Simulation summary

r2SCAN+rVV10 run on CaS2O3·6H2O (space group P-1) finished: magnetic moment = 0.00 μ_B/atom
r2SCAN+rVV10 run on F3NNa2Sr2 (space group R-3m) finished: magnetic moment = 0.00 μ_B/atom
r²SCAN run on GaLi6Si (space group Cm) finished: magnetic moment = 0.00 μ_B/atom
PBE run on CsKS (space group P63mc) finished: magnetic moment = 0.00 μ_B/atom
r2SCAN+rVV10 run on ClF3K2Pd (space group Amm2) finished: magnetic moment = 0.00 μ_B/atom
PBE run on Os3ReSm2 (space group P63/mmc) (remark: 4f moments left out) finished: magnetic moment = 0.00 μ_B/atom
r²SCAN run on Al2F11Li3Tl2 (space group P1) finished: magnetic moment = 0.00 μ_B/atom
r²SCAN run on Li2NbScSn2 (space group P-3m1) finished: magnetic moment = 0.00 μ_B/atom